Computed values

According to rVV10, BaS2O6 [R3] has a cell volume per atom of 20 Å³/atom.

At the HSE12s level, In4GaAs5 [Imm2] (-2% uniaxial strain along [100]) shows a calculated bandgap energy of 0.5 eV. In the lab, Ga0.2In0.8As (alloy, F-43m) shows a band gap of 0.51 eV (film, 300 K, direct; epitaxial single crystal on (100) GaAs, n = 1e17-1e18 cm-3, electroreflectance).

At the LDA level, HfZrTi2Ni4Ge4 [Pm] shows an enthalpy of formation of -0.8 eV/atom.

At the r2SCAN level, Ge4C [R3m] (+2% biaxial strain in the (0001) plane) (remark: without LO-TO splitting) shows a highest phonon wavenumber at q = 0 (without LO–TO splitting) of 632 1/cm.

According to MACE-MPA-0 (machine-learned potential), Zr2NiAl8 [P4/mmm] has a wavenumber of the lowest-lying optical phonon at the Brillouin zone centre (negative if imaginary) of 111.9 1/cm.

According to PBEsol, WHfO4 [Imm2] (on the lattice of WTiO4) has an average distance from each atom to its closest neighbor of 1.882 Å and an average distance from the Hf site to its 5 nearest neighbors of 1.975 Å.

According to PBEsol, TiSi2C3 [P3m1] (remark: doubtful) has a mean clamped-ion dielectric constant of 11.48, a directionally averaged lattice thermal conductivity κL at 300 K of 124.1 W/m·K, an in-plane (⊥ c) lattice thermal conductivity at 300 K of 155.6 W/m·K, a κph ∥ c at 300 K of 61.07 W/m·K, a direction-averaged lattice contribution to the thermal conductivity at 300 K with every element isotopically pure of 140.5 W/m·K and a direction-averaged n(0) of 3.389.

According to r2SCAN, La3O4At [P4/mmm] has a calculated smallest direct gap of 3.340 eV.

According to AM05, CaYZn2Ga4 [Amm2] (on the lattice of CaYAu2Ga4) has a calculated bandgap energy of 0.0 eV.

According to PBEsol, Cd2OS [Pnma] has an enthalpy of formation of -0.8 eV/atom.

At the vdW-DF-cx level, MgSnSe2 [P-3m1] shows a calculated smallest direct gap of 0.566 eV.

At the HSE06 level, In2NAs [Pmc21] (remark: doubtful: it includes the strain energy of another functional's geometry) shows an enthalpy of formation of 0.0 eV/atom.

According to PBEsol, Ag2Cu [I4/mmm] has a resistivity–mean free path product in the basal plane of 8.234 10⁻¹⁶ Ω m² and a (ρλ)_c of 8.360 10⁻¹⁶ Ω m².

According to SevenNet-l3i5 (machine-learned potential), Zr2Ni2Sn [Cmmm] (-0.75% biaxial strain in the (010) plane) (remark: without LO-TO splitting) has a highest phonon wavenumber at q = 0 (without LO–TO splitting) of 224 1/cm.

At the PBEsol level, Sm6IrO12 [R-3] (on the lattice of La6IrO12) shows a net magnetic moment μ of 1.7 Bohr magnetons per atom.

At the PBEsol level, Na2RhO2F [P-3m1] shows a wavenumber of the lowest-lying optical phonon at the Brillouin zone centre (negative if imaginary) of 115.9 1/cm, a directionally averaged lattice thermal conductivity κL at 300 K of 17.60 W/m·K, an in-plane (⊥ c) lattice thermal conductivity at 300 K of 23.98 W/m·K, a κph ∥ c at 300 K of 4.826 W/m·K, a direction-averaged lattice contribution to the thermal conductivity at 300 K with every element isotopically pure of 17.61 W/m·K and a mean clamped-ion dielectric constant of 4.929.